DFT results

| formula | case | method | remark | result |
|---|---|---|---|---|
| substitutional Re on the W site in amorphous WSi₂ | site average | r2SCAN meta-GGA | not checked against measurements; a learned potential made the glass | site-substitution energy against elemental bulk Re and W -0.32 eV |
| Mo in place of one Si atom in the top plane of the Si/Ti-terminated TiSi(210) surface | axes b < c < a | rev-vdW-DF2 | this method missed its lab check on pure metals | substitution energy of Mo for Si relative to bulk Mo and bulk Si 2.78 eV; segregation energy relative to the equivalent site 5.0 Å below the surface (negative if this site is favored) 0.00 eV |
| Nb in place of one Si atom in the top plane of the Si-terminated NbSi2(10-12) surface | - | r2SCAN+rVV10 on rescaled rev-vdW-DF2 geometries | the same calculation in rev-vdW-DF2 missed its lab check on pure metals | substitution energy of Nb for Si relative to bulk Nb and bulk Si 1.89 eV; segregation energy relative to the equivalent site 4.1 Å below the surface (negative if this site is favored) 0.02 eV |
| substitutional K on the W site in amorphous Ta₄₀W₃₅Si₂₅ | site average | r2SCAN meta-GGA | not checked against measurements; a learned potential made the glass; only 2 sites gave a value | site-substitution energy against elemental bulk K and W 5.74 eV |
| iridium incorporated at one lattice site of the silicon plane that terminates the (112) surface of tetragonal MoSi₂ | relaxed Ir position: off-site | BEEF-vdW on rescaled rev-vdW-DF2 geometries | the same calculation in rev-vdW-DF2 missed its lab check on pure metals; a whole plane shifted sideways, so it may depend on the slab's size | substitution energy of Ir for Si relative to bulk Ir and bulk Si 1.03 eV; segregation energy relative to the equivalent site 4.4 Å below the surface (negative if this site is favored) -1.60 eV |
| one Ti-for-Si substitution 5.3 Å deep in ZrSi₂(021) with Si termination | lattice constants c < a < b, Ti shifts off the site in the relaxed structure | r2SCAN+rVV10 on rescaled rev-vdW-DF2 geometries | the same calculation in rev-vdW-DF2 missed its lab check on pure metals | substitution energy of Ti for Si relative to bulk Ti and bulk Si 1.95 eV |
| Ti on one top-plane Si site of the Si-terminated C49-TiSi₂(021) surface | axes labelled so that a < c < b | r2SCAN+rVV10 on rescaled rev-vdW-DF2 geometries | the same calculation in rev-vdW-DF2 missed its lab check on pure metals; the real surface would probably be partly covered by its own adatoms; metastable, as the impurity lies lower away from the site | substitution energy of Ti for Si relative to bulk Ti and bulk Si 0.78 eV; segregation energy relative to the equivalent site 5.4 Å below the surface (negative if this site is favored) 0.25 eV |
| substitutional Zr at the Ti site 1.3 Å below the Al-terminated γ-TiAl(110) surface | planes indexed using the cell with four atoms | r2SCAN+rVV10 on rescaled rev-vdW-DF2 geometries | the same calculation in rev-vdW-DF2 missed its lab check on pure metals; the slab may have a lower magnetic state | substitution energy of Zr for Ti relative to bulk Zr and bulk Ti 0.02 eV; segregation energy relative to the equivalent site 4.2 Å below the surface (negative if this site is favored) -0.09 eV |
| single iridium atom substituted into the molybdenum lattice 1.4 Å beneath the (100) face | - | r2SCAN+rVV10 on rescaled rev-vdW-DF2 geometries | the same calculation in rev-vdW-DF2 missed its lab check on pure metals | substitution energy of Ir for Mo relative to bulk Ir and bulk Mo 0.20 eV; segregation energy relative to the equivalent site 4.6 Å below the surface (negative if this site is favored) 0.16 eV |
| one Nb-for-Si substitution 1.9 Å deep in PtSi(011) with Si termination | indexed with b < a < c | rev-vdW-DF2 | this method missed its lab check on pure metals | substitution energy of Nb for Si relative to bulk Nb and bulk Si 1.80 eV; segregation energy relative to the equivalent site 5.1 Å below the surface (negative if this site is favored) -0.08 eV |
| substitutional Li on the Ta site in amorphous Ta₃₉Al₁₄N₄₇ | site average | PBEsol on r2SCAN geometries | not checked against measurements; a learned potential made the glass | site-substitution energy against elemental bulk Li and Ta 0.57 eV |
| one Nb-for-Si substitution 1.9 Å deep in TaSi₂(101̄2) with Si termination | - | r2SCAN+rVV10 on rescaled rev-vdW-DF2 geometries | the same calculation in rev-vdW-DF2 missed its lab check on pure metals | substitution energy of Nb for Si relative to bulk Nb and bulk Si 1.79 eV; segregation energy relative to the equivalent site 4.2 Å below the surface (negative if this site is favored) -0.11 eV |